Calculations on the (010) surface of BaCuSn in C2/m (8.7 Å film) with hybrid DFT (HSE06) yield a density of states within about 0.2 eV of the Fermi energy of 0.313 states/eV per atom.
With optB88-vdW, we obtain for monoclinic In6GaSn2 in C2/m (remark: doubtful) a density of states within about 0.2 eV of the Fermi energy of 0.412 states/eV per atom.
With hybrid DFT (HSE06), we obtain for trigonal FeCo3Pd2 in P3m1 a density of states within about 0.2 eV of the Fermi energy of 0.411 states/eV per atom, a spin polarization P close to the Fermi level of -45.03 % and a maximum site-projected spin moment of 3.347 Bohr magnetons.
Calculations on orthorhombic Zr2Ta2MoC5 (010) in Imm2 (6.8 Å thick layer) with r2SCAN+rVV10 yield a density of states within about 0.2 eV of the Fermi energy of 0.312 states/eV per atom.
With r2SCAN+SOC, we obtain for orthorhombic Zr2ZnN (100) in Cmcm (4.9 Å thick layer) a density of states within about 0.2 eV of the Fermi energy of 0.903 states/eV per atom.
Calculations on tetragonal PtAuSn4 in P4/mmm with N12 yield a density of states within about 0.2 eV of the Fermi energy of 0.430 states/eV per atom.
With DFT-PBEsol, we obtain for monoclinic FeCoPt2 (010) in Cm (8.0 Å thick layer) a density of states within about 0.2 eV of the Fermi energy of 1.011 states/eV per atom, a spin polarization P close to the Fermi level of -60.63 % and a maximum site-projected spin moment of 3.110 Bohr magnetons.
Calculations on tetragonal Co4Cu (100) in I4/m (8.2 Å thick layer) with DFT-PBEsol yield a density of states within about 0.2 eV of the Fermi energy of 1.162 states/eV per atom, a spin polarization P close to the Fermi level of -72.21 % and a maximum site-projected spin moment of 1.941 Bohr magnetons.